Computed values

Within optB88-vdW, a Fe atom occupying a Si lattice site in Cr3Si [Pm-3n, cubic] (25% Fe) is found to have a density of states within about 0.4 eV of the Fermi energy of 0.883 states/eV per atom, a degree of spin polarisation around E_F of 1.63 %, a total magnetic moment per cell of 2.18 μB and a largest on-site spin moment of 1.548 μB.

A neutral N interstitial in WMo3N2 [P-4m2] (24-atom cell) was studied in PBEsol, where its density of states within about 0.4 eV of the Fermi energy equals 0.513 states/eV per atom.

Au5Ag2Cu [C2/m] was studied in PBEsol, where its density of states within about 0.4 eV of the Fermi energy equals 0.294 states/eV per atom.

A Zr atom occupying a Ta lattice site in TaNbSi [Fmmm, orthorhombic] (1 in 12) was studied in r2SCAN, where its density of states within about 0.4 eV of the Fermi energy equals 0.602 states/eV per atom.

Ta3GaC [Cmcm] was studied in r2SCAN, where its density of states within about 0.4 eV of the Fermi energy equals 0.351 states/eV per atom.

Mn substituting for Ni (next to 1 Cr and 11 Ni) in CrNi8 [I4/mmm] (1 in 24) was studied in PBEsol (remark: doubtful), where its density of states within about 0.4 eV of the Fermi energy equals 1.417 states/eV per atom, its degree of spin polarisation around E_F equals -21.07 %, its total magnetic moment per cell equals 5.638 μB and its largest on-site spin moment equals 2.643 μB.

CaIrInGa2Al [Pmma, orthorhombic] was studied in OFR2, where its density of states within about 0.4 eV of the Fermi energy equals 0.271 states/eV per atom.

Ti8SnGeN4O2 [Imm2, orthorhombic] was studied in HSE06, where its density of states within about 0.4 eV of the Fermi energy equals 0.385 states/eV per atom and its enthalpy of mixing ΔH_mix from the P-6m2 end members Ti4SnN2O and Ti4GeN2O equals 4.063 meV atom⁻¹.

Within r2SCAN+rVV10, a neutral O interstitial defect in Ti3Co [Cmcm, orthorhombic] (24-atom cell) is found to have a density of states within about 0.4 eV of the Fermi energy of 1.063 states/eV per atom.

Within r2SCAN, a Ta atom occupying a Sc lattice site in ScTi2InC [P2/m, monoclinic] (1 in 6) is found to have a density of states within about 0.4 eV of the Fermi energy of 0.654 states/eV per atom.

A Na atom occupying a Ti lattice site in CsCl-type TiRu (1 in 16) was studied in r2SCAN, where its density of states within about 0.4 eV of the Fermi energy equals 0.289 states/eV per atom.

Within HSE06, a Fe atom occupying a Co lattice site (site 1 of 2) in Co3NiSi8 [P4/mmm, tetragonal] (1 in 12) is found to have a density of states within about 0.4 eV of the Fermi energy of 0.231 states/eV per atom.

Sc3GaO [Pmmm, orthorhombic] was studied in HSE06, where its density of states within about 0.4 eV of the Fermi energy equals 0.393 states/eV per atom, its G_H equals 31.34 GPa, its Young's modulus (Voigt–Reuss–Hill average) equals 85.10 GPa, its Hill-averaged Poisson ratio equals 0.358, its polycrystalline longitudinal sound velocity equals 5.702 km/s and its S-wave velocity of the polycrystalline material equals 2.685 km/s.

A neutral vacancy on the In sublattice in Ti4ZnInN2 [P-6m2, hexagonal] (32-atom cell) was studied in HSE06, where its density of states within about 0.4 eV of the Fermi energy equals 0.393 states/eV per atom.

Mg6IrBi2 [P31m, trigonal] was studied in HSE06, where its density of states within about 0.4 eV of the Fermi energy equals 0.277 states/eV per atom.

Within HSE06, a Cl atom occupying a P lattice site in TiPt5P [P4/mmm, tetragonal] (1 in 4) is found to have a density of states within about 0.4 eV of the Fermi energy of 0.328 states/eV per atom.

Within PBEsol, Ga substituting for Sn (site 2 of 4) in Sn4Si3Ge5 [Cm] (6.25% Ga) is found to have a density of states within about 0.4 eV of the Fermi energy of 0.117 states/eV per atom.

Within r2SCAN+SOC, Pt substituting for Ir (site 1 of 2) in BaIr [P63/mmc] (1 in 16) is found to have a density of states within about 0.4 eV of the Fermi energy of 1.053 states/eV per atom.

Within vdW-DF3-opt2, a Sb atom occupying a Si lattice site in LaGa2Si2 [P-3m1, trigonal] (1 in 18) is found to have a density of states within about 0.4 eV of the Fermi energy of 0.398 states/eV per atom.

Within r2SCAN, a neutral vacancy on the In sublattice (next to 3 In and 2 Zn) in BaZnIn6 [P4/mmm, tetragonal] (32-atom cell) is found to have a density of states within about 0.4 eV of the Fermi energy of 0.307 states/eV per atom.

Cs2AgPbBrCl5 [I4] was studied in HSE06, where its density of states within about 0.4 eV of the Fermi energy equals 0.129 states/eV per atom and its enthalpy of mixing ΔH_mix from the I4/m end members Cs2AgPbCl6 and Cs2AgPbBr6 equals 2.503 meV atom⁻¹.

A Nb atom occupying a Ga lattice site in MAX-phase Ti2GaN (1 in 8) was studied in r2SCAN, where its density of states within about 0.4 eV of the Fermi energy equals 0.470 states/eV per atom.

Within v2-sregTM, an Al atom occupying a Pt lattice site (11-fold site) in hexagonal Pt2Si (8.33% Al) is found to have a density of states within about 0.4 eV of the Fermi energy of 0.212 states/eV per atom.

Within optB88-vdW, an Ir atom occupying a Co lattice site in RhCo3 [P63/mmc, hexagonal] (1 in 18) is found to have a density of states within about 0.4 eV of the Fermi energy of 1.274 states/eV per atom, a degree of spin polarisation around E_F of -4.99 %, a total magnetic moment per cell of 29.5 μB and a largest on-site spin moment of 1.619 μB.

A neutral vacancy on the Cu sublattice (site 3 of 3) in Mg2ScCu9 [C2/m, monoclinic] (36-atom cell) was studied in PBEsol, where its density of states within about 0.4 eV of the Fermi energy equals 0.468 states/eV per atom.

Neutral antisite Cu on the Pd sublattice (next to 4 Cu and 8 Pd) in NbPd6Cu [P4/mmm, tetragonal] (32-atom cell) was studied in LDA, where its density of states within about 0.4 eV of the Fermi energy equals 0.718 states/eV per atom.

Within r2SCAN+SOC, neutral antisite Se on the Mo sublattice (site 2 of 3) in TaMo3Se7Te [P3m1, trigonal] (36-atom cell) is found to have a density of states within about 0.4 eV of the Fermi energy of 0.298 states/eV per atom.

A neutral Te self-interstitial in HfZr3Se6Te2 [P3m1, trigonal] (36-atom cell) was studied in r2SCAN, where its density of states within about 0.4 eV of the Fermi energy equals 0.264 states/eV per atom.

Neutral antisite C on the N sublattice (site 2 of 3) in Hf5ZrC3N3 [P3m1, trigonal] (36-atom cell) was studied in r2SCAN+SOC, where its density of states within about 0.4 eV of the Fermi energy equals 0.200 states/eV per atom.

Within optB88-vdW, a Bi atom occupying a Ge lattice site in La4Ge3 [I-43d, cubic] (1 in 12) (remark: doubtful) is found to have a density of states within about 0.4 eV of the Fermi energy of 0.645 states/eV per atom.

Pt substituting for Pd in Pd2NiZn [Fm-3m] (1 in 16) was studied in PBEsol, where its density of states within about 0.4 eV of the Fermi energy equals 1.239 states/eV per atom, its degree of spin polarisation around E_F equals -44.83 %, its total magnetic moment per cell equals 4.645 μB and its largest on-site spin moment equals 0.518 μB.

Within r2SCAN, an Ag atom occupying an Ir lattice site in SrIrNi [Imma, orthorhombic] (1 in 12) is found to have a density of states within about 0.4 eV of the Fermi energy of 0.700 states/eV per atom.